Calculated properties

compound  space group  system  method  remark  result
orthorhombic Ni₂GeSb  #59  (111) surface  RPBE  on (111), C next to Ni, O to Ge and Ni  dissociative adsorption barrier of gas-phase CO₂ (RPBE) 1.44 eV; RPBE transition-state energy for CO₂ dissociation 1.44 eV; E_ads(dissociated CO₂, adjacent fragments, RPBE) 0.97 eV
orthorhombic V₃Ni₁₃Cu₂  #65  (010) surface  RPBE  on the Ni side of (010), next to Ni  dissociative adsorption barrier of gas-phase CO₂ (RPBE) 0.74 eV; RPBE transition-state energy for CO₂ dissociation 0.74 eV; E_ads(dissociated CO₂, adjacent fragments, RPBE) 0.63 eV
orthorhombic YPd₄Cu₆Au₂  #71  (001) surface  RPBE  on the YPd4 side of (001), C next to Pd, O to Pd and Y  dissociative adsorption barrier of gas-phase CO₂ (RPBE) 0.81 eV; RPBE energy barrier for CO₂ dissociation from the molecularly adsorbed state 1.48 eV; RPBE transition-state energy for CO₂ dissociation 0.81 eV; E_ads(dissociated CO₂, adjacent fragments, RPBE) 0.10 eV
lacunar spinel GaNb₄Se₈  -  (100) surface  RPBE  on (100), nearest to Nb  dissociative adsorption barrier of gas-phase CO₂ (RPBE) 1.43 eV; RPBE transition-state energy for CO₂ dissociation 1.43 eV; E_ads(dissociated CO₂, adjacent fragments, RPBE) -0.21 eV
Mn2Pd5In  Pbam  (041) surface  RPBE  on (041), nearest to Mn and Pd  dissociative adsorption barrier of gas-phase CO₂ (RPBE) 1.27 eV; E_ads(dissociated CO₂, adjacent fragments, RPBE) 0.01 eV; RPBE transition-state energy for CO₂ dissociation 1.27 eV
MgNi8Zn10Ga2Ge3  Cm  (001) surface  RPBE  on the MgNi2 side of (001), C next to Ni, O to Mg and Ni  dissociative adsorption barrier of gas-phase CO₂ (RPBE) 0.69 eV
cubic LaPd₆Sn  #225  (111) surface  RPBE  on the LaPd3 side of (111), nearest to La and Pd  dissociative adsorption barrier of gas-phase CO₂ (RPBE) 0.58 eV; RPBE energy barrier for CO₂ dissociation from the molecularly adsorbed state 1.48 eV; RPBE transition-state energy for CO₂ dissociation 0.58 eV; E_ads(dissociated CO₂, adjacent fragments, RPBE) 0.33 eV
monoclinic Ba₂Pd₃PtTl₂In₂  #5  (101̄) surface  RPBE  on (10−1), C next to Pt, O to Ba and In  dissociative adsorption barrier of gas-phase CO₂ (RPBE) 0.66 eV; RPBE energy barrier for CO₂ dissociation from the molecularly adsorbed state 1.23 eV; RPBE transition-state energy for CO₂ dissociation 0.66 eV
monoclinic Na₄Pd₂Pt₂InGa  #10  (001) surface  RPBE  on (001), C next to Na and Pt, O to Ga and Na  dissociative adsorption barrier of gas-phase CO₂ (RPBE) 0.63 eV; RPBE energy barrier for CO₂ dissociation from the molecularly adsorbed state 1.63 eV; RPBE transition-state energy for CO₂ dissociation 0.63 eV; E_ads(dissociated CO₂, adjacent fragments, RPBE) 0.19 eV
tetragonal Pd₇SnSi₂  #139  (001) surface  RPBE  on the PdSn side of (001), nearest to Pd and Sn  dissociative adsorption barrier of gas-phase CO₂ (RPBE) 1.95 eV; E_ads(dissociated CO₂, adjacent fragments, RPBE) 1.36 eV; RPBE transition-state energy for CO₂ dissociation 1.95 eV
trigonal Na₂Pt₂In  #164  (0001) surface  RPBE  on (0001), C next to Pt, O to In and Na  dissociative adsorption barrier of gas-phase CO₂ (RPBE) 0.52 eV; RPBE energy barrier for CO₂ dissociation from the molecularly adsorbed state 1.57 eV; RPBE transition-state energy for CO₂ dissociation 0.52 eV; E_ads(dissociated CO₂, adjacent fragments, RPBE) 0.41 eV
tetragonal TiPt₅Si  #139  (001) surface  RPBE  on the first side of (001), nearest to Pt and Si  dissociative adsorption barrier of gas-phase CO₂ (RPBE) 0.63 eV; RPBE transition-state energy for CO₂ dissociation 0.63 eV